Calculated properties

* Ir₄Au₂B₃ in Amm2: DFT (r2SCAN) density of states at the Fermi level with spin-orbit coupling 0.33 per eV per atom